Simulation summary

Compound	Space group	Theory	ΔHf [eV atom⁻¹]
magnesium palladium boride MgPd3B	Pnma	r2SCAN meta-GGA	-0.48